First-principles data

When Ta₂V (No. 63) is calculated with r2SCAN, the EFG V_zz (V) is -1.95 ×10²¹ V/m², the V-site field-gradient asymmetry parameter is 0.25, the V quadrupolar coupling constant C_Q (absolute value) is 2.45 MHz and the position of the highest-frequency peak in the vanadium NQR spectrum is 0.522 MHz.

We ran r2SCAN on Mg₄In₂Ga (No. 71) and found that its EFG V_zz (In) is -11.9 ×10²¹ V/m², its In-site field-gradient asymmetry parameter is 0.42, its In quadrupolar coupling constant C_Q (absolute value) is 222 MHz, its position of the highest-frequency peak in the indium NQR spectrum is 36.4 MHz, its EFG V_zz (Ga) is 8.21 ×10²¹ V/m² and its Ga-site field-gradient asymmetry parameter is 0.43.

When KCeVS4 (P21/m) is calculated with r2SCAN+rVV10, the EFG V_zz (K) is 0.69 ×10²¹ V/m², the K-site field-gradient asymmetry parameter is 0.19, the K quadrupolar coupling constant C_Q (absolute value) is 1.01 MHz, the position of the highest-frequency peak in the potassium NQR spectrum is 0.509 MHz, the EFG V_zz (V) is 3.00 ×10²¹ V/m² and the V-site field-gradient asymmetry parameter is 0.69.

When CuInSn4 (C2/c) is calculated with r2SCAN, the EFG V_zz (Cu) is -1.79 ×10²¹ V/m², the Cu-site field-gradient asymmetry parameter is 0.15, the Cu quadrupolar coupling constant C_Q (absolute value) is 9.53 MHz, the position of the highest-frequency peak in the copper NQR spectrum is 4.78 MHz, the EFG V_zz (In) is 6.21 ×10²¹ V/m² and the In-site field-gradient asymmetry parameter is 0.89.